Simulation summary

| Compound | Space group | Case | Method | Remark | Result |
|---|---|---|---|---|---|
| amorphous InGaZnO_x (In/Ga/Zn molar ratio 3/1/1) | - | Zn atom (bonded to 4 O; 2.71 Å from the defect) at interstitial H (charge -1; as a hydroxyl; nearest metals Ga at 2.4 Å, Zn at 2.7 Å, Ga at 2.8 Å, Zn at 2.8 Å and Zn at 3.0 Å) | r2SCAN meta-GGA | such values missed their lab check; a learned potential made the glass; it may ionize in a larger cell; metals trap two of the electrons, and in HSE06 such forms are almost never as stable as charge +1; includes a lasting rearrangement of the glass | quadrupole coupling C_Q of ⁶⁷Zn -15.2 MHz; field-gradient asymmetry η 0.45 |
| Ag | Fm$\bar{3}$m, cubic | substitutional Se on the Ag site at the (111) intrinsic stacking fault | PBEsol on rescaled r2SCAN geometries (VASP) | not checked against measurements | segregation energy (on the site nearest the fault plane, negative if bound) -0.088 eV |
| gas-phase dissociative electron attachment e⁻ + TeHEt → TeEt + H⁻ | - | - | PBE0-D3(BJ)//ωB97X-D3(BJ) | not checked against measurements | thermochemical threshold energy at 0 K 2.06 eV |
| anatase O$_{2}$Ti | I4$_{1}$/amd, tetragonal | N on the O site, under the most favourable growth conditions for the dopant, Δμ_N = -1.03 eV and Δμ_O = -3.57 eV relative to the elemental phases | r2SCAN with HSE06 band edges | not checked against measurements | formation energy with Fermi level in mid gap 1.95 eV |
| ZrO$_{2}$:Ge (Pca2₁, Ge on 3.12% of cation sites) | - | σ = 0, one Zr$_{31}$GeO$_{64}$ SQS supercell, coherent polarization reversal with polar/spacer layer exchange | HSE06 on r2SCAN+rVV10 geometries | not checked against measurements | switching barrier 26.9 meV per formula unit |
| amorphous In2O3 | - | O atom (neighbours In at 2.05 Å (which has 4 O), In at 2.12 Å (6 O), In at 2.20 Å (5 O); 2.12 Å from the defect) at an O vacancy (charge +2; the missing O was bonded to 4 In; nearest metals In at 2.2 Å, In at 2.5 Å, In at 2.9 Å, In at 3.0 Å and In at 3.6 Å) | r2SCAN with a full core hole | such values missed their lab check; a learned potential made the glass | shift of the onset of the O K-edge absorption (relative to the same atom without the defect) -0.28 eV; shift of the centroid of the O K-edge absorption (relative to the same atom without the defect) -0.40 eV |
| aqueous [Ta(O2)(OH)5]²⁻ | - | distorted pentagonal bipyramidal, singlet, ligand bound by 2 O; ligand, in any protonation state: peroxide | ωB97M-V/SMD//B3LYP-D4 with no outer waters | - | lowest Wiberg bond order from Ta to the ligand's O 0.64; highest Wiberg bond order from Ta to the ligand's O 0.65; lowest Wiberg bond order from Ta to hydroxide 0.62; highest Wiberg bond order from Ta to hydroxide 0.67 |
| HfCl$_{4}$ on monoclinic HfO$_{2}$(001) after fluorination to 7.6 bridging F per square nanometre | - | molecular adsorption, coverage 0.95 nm⁻² | r2SCAN+rVV10 | not checked against measurements; one of several forms of this termination; the surface is metastable, as it has a lower form | adsorption energy (negative if bound) -2.53 eV |
| pseudomorphic Ti film on Pt(100) | - | θ = 3 ML | r2SCAN+rVV10 | - | work function 4.17 eV; shortest distance from the first layer to substrate Pt 2.70 Å; magnitude of the top layer's Hirshfeld spin moment per atom 1.14 μB; top layer's d-band centre relative to the Fermi level 1.27 eV |
| amorphous InGaZnO4 of low density (5.24 g/cm³) | - | O atom (bonded to 2 In and 2 Zn; 3.88 Å from the defect) at interstitial H (charge -1; as a hydroxyl; nearest metals Zn at 2.7 Å, In at 2.7 Å, Ga at 3.0 Å, Ga at 3.1 Å and In at 3.2 Å) | r2SCAN meta-GGA | not checked against measurements; a learned potential made the glass; metals trap two of the electrons, and in HSE06 such forms are almost never as stable as charge +1; includes a lasting rearrangement of the glass; without the cell's charged background, about 0.2 eV higher per unit of positive charge; with the core hole its sign may differ | initial-state O 1s binding-energy shift (relative to its element's mean in the defect-free film) 0.05 eV; initial-state O 1s binding-energy shift (relative to the same atom without the defect) 0.11 eV |
| CSi | P6$_{3}$mc, hexagonal | (0001) stacking fault (1,2), polytype 4H (Ramsdell), Zhdanov stacking sequence running towards the Si face | r2SCAN meta-GGA | - | expansion normal to the fault 0.003 Å; step in an electron's potential energy across the fault (going towards the cation face) 0.061 eV |
| amorphous InGaZnO_x (In/Ga/Zn molar ratio 1/4/1) | - | Ga atom (neighbours O at 1.84, 1.85, 1.88 and 1.89 Å; nearest metal Ga at 3.14 Å; 4.55 Å from the defect) at an O vacancy (charge +1; the missing O was bonded to 1 In and 1 Ga; nearest metals Ga at 1.9 Å, In at 1.9 Å, Ga at 2.7 Å, Zn at 3.0 Å and Ga at 3.6 Å) | HSE06 on r2SCAN geometries | a learned potential made the glass; this form is never the stable one in HSE06 | net s spin on the atom (in its PAW sphere) 0.002 electrons; net p spin on the atom (in its PAW sphere) 0.002 electrons; net d spin on the atom (in its PAW sphere) 0.001 electrons |